Computed values

Calculations on the reaction NiCp(NO)* → Ni(Cp)* + NO* on Ni/Si-terminated NiSi(111) precovered with 5.2 CH3 per nm² (1.16 nm² cell) with rev-vdW-DF2 (remark: the layer rearranges into a higher form than its reference, and a lower one may exist) yield a nickel-nitrogen distance in the activated complex (bond being broken) of 2.77 angstrom, an imaginary frequency of the transition state (magnitude, rigid slab) of 41 cm^-1, a net atomic Bader charges summed over the adsorbate in the transition state of -2.24 e and an E$_{ZPE}$(TS) − E$_{ZPE}$(IS) of -0.01 eV.